First-principles data

| Compound | Symmetry | Functional | abs. cross section per particle volume (small sphere in water, 400–700 nm) [μm²/μm³] | abs. cross section per particle volume (small sphere in water, 700–1350 nm) [μm²/μm³] |
|---|---|---|---|---|
| CaAuBi | R3m | r2SCAN+rVV10 | 13 | 4.5 |
| FeCo | #227 | r2SCAN meta-GGA | 16 | 5.1 |
| La$_{2}$InBi$_{4}$ | #115 | r2SCAN+rVV10 | 13 | 6.2 |
| ScCu2Ga2 | Immm | r2SCAN meta-GGA | 18 | 5.5 |
| Pd$_{6}$Au$_{5}$Zn | #65 | r2SCAN meta-GGA | 21 | 4.7 |
| Ca$_{2}$LaIr$_{9}$ | #166 | r2SCAN meta-GGA | 12 | 3.2 |
| La2RhAg | R-3m | r2SCAN meta-GGA | 18 | 6.2 |
| CaMgGa2 | Pnma | r2SCAN meta-GGA | 17 | 6.6 |
| Ni$_{5}$AsSe$_{2}$ | #139 | r2SCAN+rVV10 | 25 | 4.1 |
| Ni9NdSi2 | I4_1/amd, No. 141 | r2SCAN meta-GGA | 17 | 3.4 |
| Sr$_{2}$Mg$_{4}$SnGe$_{3}$ | #115 | r2SCAN meta-GGA | 9.5 | 9.7 |
| Co$_{2}$VIn | #123 | r2SCAN meta-GGA | 7.9 | 2.9 |